First-principles data

bare TiN(100) vs. a-SiO$_2$, σ(OH) = 4.1 nm⁻², initial uptake of HfCl4 after the inhibitor 3-hexyne (100 Pa; a layer with a one-molecule gap in each cell wherever it stays), precursor pressure of 10 Pa
functional: transition-state theory on rev-vdW-DF2//r²SCAN+rVV10 (no better than guessing on published processes)
remark: this method missed its lab check on sticking probabilities; first steps on ideal surfaces, not a film's selectivity; one patch of a glass that a learned potential made; the slab has a lower form; this approach missed its lab check on selectivity; uptake on TiN(100) may be too high
log10 of the uptake rate ratio, TiN(100) versus SiO$_2$, 150 °C: 0.1
log10 of the uptake rate ratio, TiN(100) versus SiO$_2$, 250 °C: 0.4